Calculated properties

| Compound | Space group | Case | Method | Remark | Result |
|---|---|---|---|---|---|
| Y₃MnAl₃Ge₂ | No. 189 | - | PET-OMat-S (machine-learned potential) | not the ground state | single-crystal elastic constant C44 82.21 GPa; isotropic Poisson ratio (VRH) 0.169; longitudinal wave speed cL in a polycrystal 5.298 km s⁻¹; isotropic aggregate VS 3.344 km s⁻¹; Debye temperature from elastic constants 405.6 K |
| Cu₂PSe₄ | No. 121 | - | DFT (PBEsol) | - | single-crystal elastic constant C33 61.51 GPa; single-crystal elastic constant C44 22.71 GPa; isotropic Poisson ratio (VRH) 0.343; longitudinal wave speed cL in a polycrystal 3.324 km s⁻¹; isotropic aggregate VS 1.623 km s⁻¹; Debye temperature from elastic constants 195.0 K |
| Cd₂Ge₂PAs₃ | No. 5 | - | vdW-DF-C09 | - | formation energy from the elements 0.0 eV/atom |
| Pd₅Ag (010) | No. 65 | 17.6-Å-thick slab | DFT (PBEsol) | doubtful | mean density of states in a window of roughly ±0.2 eV centred on EF 1.484 states/eV per atom |
| Ni₂Se₃ (10-11) | No. 167 | 5.0-Å-thick slab | DFT-LDA | - | work function 5.4 eV |
| Nb2TaV2Al | C2/m | - | DFT (r2SCAN) | - | mean density of states in a window of roughly ±0.4 eV centred on EF 0.980 states/eV per atom; mixing energy relative to Nb₂V₃Al and Nb₂Ta₃Al in the R-3m structure -1.447 meV atom⁻¹ |
| Rh₂CoCu₂Al₅ (010) | No. 38 | 8.3-Å-thick slab | DFT (PBEsol) | - | E_surf 1.6 J m-2 |
| Ti3Ga | Pmmn | (001) surface, 10.2 Å film | r2SCAN+rVV10+SOC | - | E_surf 2.1 J m-2 |
| Hf₄O₂N₃ | No. 8 | - | mBEEF | - | mean density of states in a window of roughly ±0.4 eV centred on EF 0.213 states/eV per atom |
| MgHgZn2S4 | R3m | - | DFT (PBEsol) | - | softest optical mode frequency at q = 0 (negative if unstable) 30.85 cm-1 |
| Ga₇P₃As₄ | No. 44 | neutral antisite P on the As sublattice (P_As) (site 1 of 4), periodic cell with 28 atoms | DFT (r2SCAN) | - | mean outward displacement of first-shell atoms from the defect site -0.058 Å; largest host-atom relaxation distance 0.059 Å |
| InGa₃Al₂N₆ | No. 25 | - | DFT (PBEsol) | - | formation energy from the elements -0.7 eV/atom |
| YNi₃AlB | No. 191 | neutral Ni vacancy (V_Ni), periodic cell with 36 atoms | DFT (r2SCAN) | - | mean density of states in a window of roughly ±0.4 eV centred on EF 0.519 states/eV per atom |
| FeCu₂Al₄ (0001) | No. 166 | 13.2-Å-thick slab | PBEsol+DMFT | - | largest paramagnetic-state d-shell local moment at long times 0.647 μ_B; largest unscreened (instantaneous) d-shell local moment 1.716 μ_B; mass enhancement m*/m 1.569 |
| Sr₂Ca₄La | No. 156 | neutral antisite Sr on the La sublattice (Sr_La), 28-atom cell, chemical potentials of the pure elements | PET-MAD-S 1.6 (machine-learned potential) | - | ΔEf 0.0 eV |
| Fe₂Co₂PtNi (10-10) | No. 164 | 7.0-Å-thick slab | HSEsol | - | calculated bandgap energy 0.0 eV |
| Hf3ZrTiN5 | R3m | As substituting for N (site 2 of 5), 1 in 20 | r2SCAN+SOC | - | mean density of states in a window of roughly ±0.4 eV centred on EF 0.324 states/eV per atom |
| K2NiF4-type Ba₂SnO₄ | - | Si dopant on an O site (Si_O) (next to 1 Sn), 1-in-20 replacement | DD-r2SCANH | - | calculated largest Eg near the Fermi energy 2.817 eV; calculated HOMO-LUMO energy gap ΔEHL 2.817 eV; total magnetization of the cell 2 μ_B; maximum atom-resolved spin moment 0.766 μ_B |
| TaPt₂Si₃ | No. 26 | - | HISS | - | mean density of states in a window of roughly ±0.4 eV centred on EF 0.221 states/eV per atom |
| Nb₄W₃Mo₄ | - | thin film exposing the (110) face, about 9 Å thick, orientation given in the ordered crystal's axes, with cobalt in place of the outermost tungsten | hybrid DFT (HSE06) | - | mean density of states in a window of roughly ±0.2 eV centred on EF 0.568 states/eV per atom; spin polarization near the Fermi level -0.24 %; maximum atom-resolved spin moment 1.952 μ_B |
| Ir6Rh6Ti3Al | Fmm2 | - | PET-OMAD-S (machine-learned potential) | - | isotropic aggregate VS 3.163 km s⁻¹; Debye temperature from elastic constants 436.6 K |
| Sr3SSe2 | P-3m1 | (11-20) surface, 10.8 Å film | r2SCAN+D3(BJ)-ATM | - | electron affinity 2.0 eV |
| RaBiSbO₆ | No. 5 | - | DFT (r2SCAN) | - | mixing energy relative to RaBi₂O₆ and RaSb₂O₆ in the P-31m structure 4.033 meV atom⁻¹ |
| Mn₆GaGe | No. 187 | - | DFT (r2SCAN) | - | mean density of states in a window of roughly ±0.4 eV centred on EF 0.739 states/eV per atom; spin polarization near the Fermi level -42.65 %; maximum atom-resolved spin moment 3.635 μ_B |